DFT (r2SCAN) predicts that Sc₂HfN₃ (I4/mmm) has a mean atomic volume of 11.4 Å3/atom.

r²SCAN+rVV10 gives Y₆C₂N (C2/m) a mean atomic volume of 22.1 Å3/atom.

DFT (r2SCAN) predicts that Cu₂BeSnTe₄ (I-4) has a mean atomic volume of 27.1 Å3/atom.

DFT (r2SCAN) predicts that Hf₂Ti₃Ga₄ (Cmcm) has a mean atomic volume of 17.2 Å3/atom.